First-principles data

Calculations on an O atom (neighbours Ga at 1.84 Å (which has 4 O), Ga at 1.84 Å (4 O), Zn at 2.02 Å (4 O)) in amorphous InGaZnO4 of low density (5.24 g/cm³) (defect-free, quenched sample 7, 1 eV broadening, energy scale calibrated to ZnO's measured peak) with r²SCAN with a full core hole (remark: such values missed their lab check; a learned potential made the glass) yield a leading-edge position of the O K-edge XAS at σ_abs = 0.25 Mb of 532.59 eV, a centroid energy of the O K-edge absorption spectrum between 528 and 548 eV of 538.45 eV, an O K-edge XANES peak energy (peak 1 of 2) of 535.3 eV and an O K-edge absorption peak energy (2nd of 2 peaks) of 546.6 eV. Calculations on a freestanding (110)-oriented tetragonal Hf0.5Zr0.5O2 (P42/nmc) thin film with a thickness of 2 cation layers (indexed on a 3.6 × 3.6 × 5.2 Å cell, Hf and Zr in alternate planes, in-plane lattice relaxed, with areas as cut, bare) with r²SCAN on r²SCAN+rVV10 geometries (remark: not checked against measurements; the film left that phase as it relaxed, and what it became depends on the search) yield a slab energy in excess of the bulk crystal divided by the total area of both surfaces of 0.732 J/m², an E − E(bulk monoclinic P21/c) of 713.0 meV per cation and a magnitude of the vacuum potential step across the slab of 0.00 eV. Calculations on an O atom (bonded to 3 In; 2.15 Å from the defect) at interstitial H (charge -1; as a hydroxyl; nearest metals In at 2.6 Å, In at 2.7 Å, In at 2.8 Å, Zn at 3.2 Å and In at 3.2 Å) in a-In–Ga–Zn–O with cation ratio In:Ga:Zn = 4:1:1 with HSE06 on r²SCAN geometries (remark: such values missed their lab check; a learned potential made the glass; it may ionize in a larger cell; metals trap two of the electrons, and in HSE06 such forms are almost never as stable as charge +1) yield a ¹⁷O QCC (C_Q) of 3.29 MHz. Calculations on the reaction AlCpCl* → AlCl* + (Cp)* on Al/Co-terminated CoAl(110) with harmonic transition-state theory on optB88-vdW//rev-vdW-DF2 (remark: the same calculation in rev-vdW-DF2 missed its lab check on barriers; an adsorbate's ring lies on the surface, and has nearly left its metal) yield a log₁₀ of the forward rate constant kf (s⁻¹) at 200 °C of 9.4, a log₁₀ of the forward rate constant kf (s⁻¹) at 300 °C of 10.1 and a log₁₀ of the forward rate constant kf (s⁻¹) at 400 °C of 10.6. Calculations on the band of the Hf-N stretch of NH2 bonded to Hf (the lower in wavenumber of 2 such; one mode per cell) at the reacting site after the step N-HfCl2(NH2)* + NH3 → N-HfCl(NH2)2* + HCl (earlier: HfCl4 binds at N-H and loses Cl as HCl, then NH3 replaces the grafted group's Cl with NH2, releasing HCl) on β-Si3N4(0001) surface terminated with 6.0 NH2 and 6.0 NH per nm² (1.5 nm² cell) with PBEsol (remark: not checked against measurements; the product may have lower forms; less sure, as it couples to atoms that were held) yield an infrared intensity per cell for polarization perpendicular to the surface of 3.7 km/mol. Calculations on a Mn–O defect pair (MnGa–ON) in gallium nitride (charge +1, spin 2, about Cs symmetry, nucleus: Ga with 4 N at 1.94 to 1.95 Å, 3.11 Å from the atom with the most spin, mean of 2 alike) with PBEsol on HSE06 geometries (remark: the isotropic part lacks core polarization) yield a ⁶⁹Ga isotropic hyperfine coupling of 17.5 MHz and a b(⁶⁹Ga) (axial hf term, A∥ = a + 2b) of 1.25 MHz. With PBEsol, we obtain for a single Ta adatom on Au(111) (remark: the same calculation in r2SCAN+rVV10 missed its lab check on barriers; the adatom is metastable, as it's lower once it enters or rearranges the surface) an Ea for hopping along the fast-diffusion direction of 0.097 eV and an activation barrier for atomic exchange between the adatom and the surface layer of 0.278 eV. With r²SCAN ΔSCF on r²SCAN+rVV10 geometries, we obtain for an O atom (in C5O5W; bonded to C; 3.6 Å above the adsorbate-free surface's top heavy atom; one of 4 alike) of the adsorbed product of the step W(CO)6 → W(CO)5* + CO on (101) surface of α-cristobalite SiO2 with a single-silanol density of 4.9 nm⁻² (coverage 0.61 per nm²) (remark: its lab check passed, but had no case like this; the product may have lower forms) an O 1s BE (vs. E_vac of the adsorbate-free surface, one-point calibration to experiment) of 538.78 eV, a binding energy offset of the oxygen 1s photoemission peak from the substrate's own peak of 0.81 eV, a ΔBE_initial(O 1s) vs. substrate peak of 1.62 eV and a final-state term of ΔEB(O 1s) relative to the substrate peak of -0.81 eV. With RPBE//r²SCAN+rVV10, we obtain for the etch step (*Ge)GeHF2 + HCl(g) → *GeH + GeHClF2(g) (HCl breaking the last Ge-Ge back bond) on Ge(111) surface with each topmost Ge atom bonded to one H atom (1.25 nm² cell) (remark: not checked against measurements) an energy change on adsorption of the intact reactant (negative if bound) of -0.03 eV, a reaction energy ΔEr (free reactants → free products) of -0.20 eV, an energy change on forming the adsorbed products from the separated reactants of -0.09 eV and an E_des of the gaseous product of -0.12 eV. With r²SCAN, we obtain for a Ga atom (bonded to 4 O; 2.23 Å from the defect) at an O vacancy with two H 4.2 and 7.2 Å away (charge +2; as one H on metal and a hydroxyl; the missing O was bonded to 3 Ga; the metals nearest to the vacant site are Ga at 1.9 Å, Ga at 2.2 Å, Ga at 2.3 Å, Ga at 3.0 Å and Ga at 3.0 Å) in amorphous oxide of In and Ga in the atomic ratio 1:5 (remark: such values missed their lab check; a learned potential made the glass; the sign means little, as η is near 1) a C_Q(⁷¹Ga) of 10.3 MHz and an electric field gradient asymmetry parameter of 0.92. With r²SCAN+rVV10, we obtain for monoclinic HfO2, space group P21/c, doped with neodymium (6.25% of cation sites) and containing 1.56% compensating oxygen vacancies (clamped to the polar phase's (001) plane at 0% biaxial strain, in its own lowest orientation, one quasi-random Hf30Nd2O63 cell) an effective coordination number of neodymium of 6.2, a mean bond length at Nd sites of 2.316 angstrom, an effective coordination number of hafnium of 6.6, a mean bond length at Hf sites of 2.125 angstrom, an effective coordination number of oxygen of 3.4 and a mean bond length at O sites of 2.131 angstrom. Calculations on a N–N defect pair (NC–NC) in cubic carbon in Fd-3m (charge +1, spin 1/2, about D3d symmetry, nucleus: C with 4 C at 1.54 Å, 4.36 Å from the atom with the most spin, mean of 6 alike) with HSE06 yield a principal ¹³C hyperfine coupling constant of smallest magnitude of 0.20 MHz, a middle principal component of the carbon-13 HFC tensor (ordered by magnitude) of 0.32 MHz, a ¹³C hyperfine tensor eigenvalue with the largest absolute value of 0.87 MHz and a core-polarization contribution to the ¹³C isotropic hyperfine coupling constant of -0.02 MHz.